Calculated properties

Task: estimate the r²SCAN+rVV10 result for trigonal Sb₂Te (0001)/trigonal SrMg₂N₂ (0001).
Answer: minimum atom–atom distance between film and substrate 3.00 angstrom and interface dipole 0.99 eV

Q: What does r²SCAN+rVV10 give for L12 NbIr₃ (110)/hexagonal CuScO₂ (11-20)?
A: The minimum atom–atom distance between film and substrate is 1.92 angstrom and the interface dipole is 0.94 eV.

Q: What does r²SCAN+rVV10 give for cubic LaH₂ (111)/hexagonal BN (0001)?
A: The minimum atom–atom distance between film and substrate is 2.81 angstrom and the interface dipole is 0.45 eV.

Q: What does r²SCAN+rVV10 give for α2-Ti₃Al (0001)/antifluorite Li₂O (111)?
A: The minimum atom–atom distance between film and substrate is 1.93 angstrom and the interface dipole is 3.83 eV.